At the ωB97M-V level, the gas-phase reaction Y(MeCp)3 + HF → Y(MeCp)2F + MeCpH shows a magnitude of the transition state's imaginary frequency of 810 cm-1, a F-H distance in the transition state (breaking bond) of 1.123 Å, a Y-C distance in the transition state (breaking bond) of 3.308 Å, a C-H distance in the transition state (forming bond) of 1.462 Å and a Y-F distance in the transition state (forming bond) of 2.272 Å.

According to r2SCAN+rVV10 on rescaled r2SCAN geometries, the V_Si–B complex in orthorhombic TiSi in Pnma (B with 2 Si and 7 Ti neighbors, incl. vacancy formation, μ_B from α-rhombohedral B, μ_Si from pure Si) (remark: not checked against measurements) has a solution energy (without zero-point energy) of 0.54 eV.

At the rev-vdW-DF2 level, orthorhombic Co₃B in Pnma (remark: not checked against measurements) shows an energy of formation of -0.18 eV per atom.

At the harmonic transition-state theory on r2SCAN+rVV10//rev-vdW-DF2 level, the reaction Ru(dmbd)* + O* → Ru* + CH3C(CH2)C(CH2)(CH3)O* on Ru(10-11) (dmbd: 2,3-dimethylbutadiene) (remark: the same calculation in rev-vdW-DF2 missed its lab check on barriers; the saddle is only one stage's, and another may be higher; DFT didn't follow the whole path) shows a log10 of the forward rate constant in s⁻¹ (200 °C, per site at unit coverages) of -17.8, a log10 of the forward rate constant in s⁻¹ (300 °C, per site at unit coverages) of -12.6, a log10 of the forward rate constant in s⁻¹ (400 °C, per site at unit coverages) of -9.0 and a log10 of the backward rate constant in s⁻¹ (300 °C, per site at unit coverages) of -3.0.